According to G0W0@ωB97X-D3(BJ)//ωB97X-D3(BJ), gaseous PO(OH)2 (name: dihydroxooxophosphorus) (remark: not checked against measurements) has an E_B of occupied level 1 (numbered from the HOMO, degenerate levels grouped) of 9.7 eV, an E_B of occupied level 2 (numbered from the HOMO, degenerate levels grouped) of 12.0 eV, an E_B of occupied level 3 (numbered from the HOMO, degenerate levels grouped) of 12.6 eV, an E_B of occupied level 4 (numbered from the HOMO, degenerate levels grouped) of 13.5 eV, an E_B of occupied level 5 (numbered from the HOMO, degenerate levels grouped) of 13.9 eV and an E_B of occupied level 6 (numbered from the HOMO, degenerate levels grouped) of 14.5 eV.
According to G0W0@ωB97X-D3(BJ)//ωB97X-D3(BJ), gaseous HfCl(OEt) (name: chloro(ethoxo)hafnium) (remark: not checked against measurements; the spin-orbit correction may lower a closed shell slightly too much) has an E_B of occupied level 1 (numbered from the HOMO, degenerate levels grouped) of 7.1 eV, an E_B of occupied level 2 (numbered from the HOMO, degenerate levels grouped) of 11.4 eV, an E_B of occupied level 3 (numbered from the HOMO, degenerate levels grouped) of 11.8 eV, an E_B of occupied level 4 (numbered from the HOMO, degenerate levels grouped) of 12.4 eV, an E_B of occupied level 5 (numbered from the HOMO, degenerate levels grouped) of 13.8 eV and an E_B of occupied level 6 (numbered from the HOMO, degenerate levels grouped) of 14.1 eV.
At the G0W0@ωB97X-D3(BJ)//ωB97X-D3(BJ) level, gaseous MoH2Cl4 (name: tetrachlorodihydridomolybdenum) (remark: not checked against measurements) shows an E_B of occupied level 1 (numbered from the HOMO, degenerate levels grouped) of 10.4 eV, an E_B of occupied level 2 (numbered from the HOMO, degenerate levels grouped) of 11.3 eV, an E_B of occupied level 3 (numbered from the HOMO, degenerate levels grouped) of 11.6 eV, an E_B of occupied level 4 (numbered from the HOMO, degenerate levels grouped) of 12.5 eV, an E_B of occupied level 5 (numbered from the HOMO, degenerate levels grouped) of 13.1 eV and an E_B of occupied level 6 (numbered from the HOMO, degenerate levels grouped) of 13.5 eV.
According to G0W0@ωB97X-D3(BJ)//ωB97X-D3(BJ), gaseous GeF4(NH3) (name: amminetetrafluorogermanium) has an E_B of occupied level 1 (numbered from the HOMO, degenerate levels grouped) of 13.7 eV, an E_B of occupied level 2 (numbered from the HOMO, degenerate levels grouped) of 14.2 eV, an E_B of occupied level 3 (numbered from the HOMO, degenerate levels grouped) of 14.9 eV, an E_B of occupied level 4 (numbered from the HOMO, degenerate levels grouped) of 15.4 eV, an E_B of occupied level 5 (numbered from the HOMO, degenerate levels grouped) of 17.1 eV and an E_B of occupied level 6 (numbered from the HOMO, degenerate levels grouped) of 17.2 eV.
At the G0W0@ωB97X-D3(BJ)//ωB97X-D3(BJ) level, gaseous SiF2Br (name: bromodifluorosilyl radical) (remark: not checked against measurements) shows an E_B of occupied level 1 (numbered from the HOMO, degenerate levels grouped) of 10.0 eV, an E_B of occupied level 2 (numbered from the HOMO, degenerate levels grouped) of 11.8 eV, an E_B of occupied level 3 (numbered from the HOMO, degenerate levels grouped) of 12.1 eV, an E_B of occupied level 4 (numbered from the HOMO, degenerate levels grouped) of 14.1 eV, an E_B of occupied level 5 (numbered from the HOMO, degenerate levels grouped) of 14.7 eV and an E_B of occupied level 6 (numbered from the HOMO, degenerate levels grouped) of 16.1 eV.
At the G0W0@ωB97X-D3(BJ)//ωB97X-D3(BJ) level, gaseous OsF4 (name: osmium tetrafluoride) (remark: not checked against measurements; a ground state's spin is unsure) shows an E_B of occupied level 1 (numbered from the HOMO, degenerate levels grouped) of 11.7 eV, an E_B of occupied level 2 (numbered from the HOMO, degenerate levels grouped) of 12.6 eV, an E_B of occupied level 3 (numbered from the HOMO, degenerate levels grouped) of 14.3 eV, an E_B of occupied level 4 (numbered from the HOMO, degenerate levels grouped) of 14.3 eV, an E_B of occupied level 5 (numbered from the HOMO, degenerate levels grouped) of 14.7 eV and an E_B of occupied level 6 (numbered from the HOMO, degenerate levels grouped) of 15.0 eV.
At the G0W0@ωB97X-D3(BJ)//ωB97X-D3(BJ) level, gaseous SnCl2I (name: dichloroiodotin) (remark: not checked against measurements) shows an E_B of occupied level 1 (numbered from the HOMO, degenerate levels grouped) of 9.3 eV, an E_B of occupied level 2 (numbered from the HOMO, degenerate levels grouped) of 10.4 eV, an E_B of occupied level 3 (numbered from the HOMO, degenerate levels grouped) of 10.6 eV, an E_B of occupied level 4 (numbered from the HOMO, degenerate levels grouped) of 11.6 eV, an E_B of occupied level 5 (numbered from the HOMO, degenerate levels grouped) of 11.8 eV and an E_B of occupied level 6 (numbered from the HOMO, degenerate levels grouped) of 12.0 eV.
At the G0W0@ωB97X-D3(BJ)//ωB97X-D3(BJ) level, gaseous BrCN (name: cyanogen bromide) shows an E_B of occupied level 1 (numbered from the HOMO, degenerate levels grouped) of 12.0 eV, an E_B of occupied level 2 (numbered from the HOMO, degenerate levels grouped) of 13.9 eV, an E_B of occupied level 3 (numbered from the HOMO, degenerate levels grouped) of 14.5 eV and an E_B of occupied level 4 (numbered from the HOMO, degenerate levels grouped) of 18.2 eV.
According to G0W0@ωB97X-D3(BJ)//ωB97X-D3(BJ), gaseous MoCl (name: molybdenum monochloride) (remark: not checked against measurements) has an E_B of occupied level 1 (numbered from the HOMO, degenerate levels grouped) of 8.2 eV, an E_B of occupied level 2 (numbered from the HOMO, degenerate levels grouped) of 8.4 eV, an E_B of occupied level 3 (numbered from the HOMO, degenerate levels grouped) of 9.1 eV, an E_B of occupied level 4 (numbered from the HOMO, degenerate levels grouped) of 10.8 eV, an E_B of occupied level 5 (numbered from the HOMO, degenerate levels grouped) of 11.4 eV and an E_B of occupied level 6 (numbered from the HOMO, degenerate levels grouped) of 11.7 eV.
At the G0W0@ωB97X-D3(BJ)//ωB97X-D3(BJ) level, gaseous SeCl(SMe) (name: chloro(methanethiolato)selenium) shows an E_B of occupied level 1 (numbered from the HOMO, degenerate levels grouped) of 9.1 eV, an E_B of occupied level 2 (numbered from the HOMO, degenerate levels grouped) of 9.9 eV, an E_B of occupied level 3 (numbered from the HOMO, degenerate levels grouped) of 11.1 eV, an E_B of occupied level 4 (numbered from the HOMO, degenerate levels grouped) of 12.2 eV, an E_B of occupied level 5 (numbered from the HOMO, degenerate levels grouped) of 12.7 eV and an E_B of occupied level 6 (numbered from the HOMO, degenerate levels grouped) of 13.3 eV.